First-principles data

compound  symmetry  method  result
garnet-type calcium scandium germanate  -  r2SCAN  electron Frohlich coupling 1.88; electron polaron binding 140 meV; electron polaron mass 0.68 m_e; mean longitudinal polar phonon 72 meV
PtS2  R-3m  r2SCAN+rVV10 and r2SCAN  electron Frohlich coupling 0.089; electron polaron binding 3.6 meV; electron polaron mass 0.42 m_e; hole Frohlich coupling 0.158; hole polaron binding 6.5 meV; hole polaron mass 1.2 m_e